Formula, Functional, Critical Δμ for surface clearing [eV], Average surface stress σs [N/m], Distance to the nearest phase transition [eV], Segregation energy ΔE_seg [eV]
boron in silicon (001) strained by −1% and exposed to iodine at Δμ = −0.25 eV, our DFT code (LDA), -1.17, -0.0560, 0.89, 0.187
Sn in Ge(001) at −2% strain under Cl at Δμ = −0.2 eV, VASP (PBE), -0.689, -0.0194, 0.42, -0.261